DFT results

Zr5BN4 (C2/m, No. 12) was studied in r²SCAN, where its density equals 6.92 g/cm³, its energy above competing phases equals 32 meV/atom, its cohesive energy equals 7.08 eV/atom and its states at Fermi level equals 0.25 per eV per atom.
Within GGA-PBEsol, Nd4MgIr (F-43m, No. 216) is found to have a density of 7.73 g/cm³, an energy above competing phases of -12 meV/atom and a states at Fermi level of 0.75 per eV per atom.
BaAs2O6 (C2/c, No. 15) was studied in r2SCAN+rVV10, where its density equals 5.05 g/cm³, its energy above competing phases equals 16 meV/atom and its cohesive energy equals 4.79 eV/atom.
Sr4AuZn3 (P4/mmm, No. 123) was studied in r²SCAN, where its density equals 5.36 g/cm³, its energy above competing phases equals 55 meV/atom, its cohesive energy equals 2.19 eV/atom and its states at Fermi level equals 0.68 per eV per atom.
Hf4TiN4 (I4/m, No. 87) was studied in r²SCAN, where its density equals 12.14 g/cm³, its energy above competing phases equals 52 meV/atom, its cohesive energy equals 7.24 eV/atom and its states at Fermi level equals 0.38 per eV per atom.
CuInSiS4 (I-4, No. 82) was studied in r²SCAN, where its density equals 3.64 g/cm³, its energy above competing phases equals -7 meV/atom and its cohesive energy equals 3.95 eV/atom.
MgPd4Au (Cmmm, No. 65) was studied in r²SCAN, where its density equals 11.58 g/cm³, its energy above competing phases equals 1 meV/atom, its cohesive energy equals 3.96 eV/atom and its states at Fermi level equals 0.58 per eV per atom.
ordered Mg0.75Hg0.25Te (R3m, No. 160) was studied in r2SCAN+rVV10, where its density equals 4.82 g/cm³, its energy above competing phases equals 7 meV/atom and its cohesive energy equals 2.83 eV/atom.
AlTe (P-3m1, No. 164) was studied in r2SCAN+rVV10, where its density equals 4.08 g/cm³, its energy above competing phases equals 6 meV/atom and its cohesive energy equals 3.56 eV/atom.
Within r2SCAN+rVV10, Ba2PrRuO6 (C2/m) is found to have a density of 6.61 g/cm³ and an energy above competing phases of -36 meV/atom.
B1 InN was studied in r²SCAN, where its density equals 8.48 g/cm³ and its cohesive energy equals 3.52 eV/atom. In experiments on InN (P63mc), the density is 6.88 g/cm³. In experiments on InN (wurtzite, P63mc), the cohesive energy is 3.99 eV per atom.
Within r2SCAN+rVV10, AgZnGaTe3 (P-4) is found to have a density of 5.88 g/cm³, an energy above competing phases of 16 meV/atom and a cohesive energy of 2.93 eV/atom.
LiPdIn2 (Fm-3m, No. 225) was studied in r²SCAN, where its density equals 8.10 g/cm³, its energy above competing phases equals 7 meV/atom, its cohesive energy equals 3.13 eV/atom and its states at Fermi level equals 0.25 per eV per atom.
ordered MnNiGe0.5Si0.5 (Pmc21, No. 26) was studied in r²SCAN, where its density equals 7.23 g/cm³, its energy above competing phases equals 10 meV/atom, its cohesive energy equals 4.47 eV/atom and its states at Fermi level equals 0.33 per eV per atom.
Hf15RhSi16 (Cm, No. 8) was studied in r²SCAN, where its density equals 9.97 g/cm³, its energy above competing phases equals 62 meV/atom, its cohesive energy equals 6.28 eV/atom and its states at Fermi level equals 0.32 per eV per atom.
Mg3HgSe4 (P-43m) was studied in r²SCAN, where its density equals 4.52 g/cm³, its energy above competing phases equals 12 meV/atom and its cohesive energy equals 3.12 eV/atom.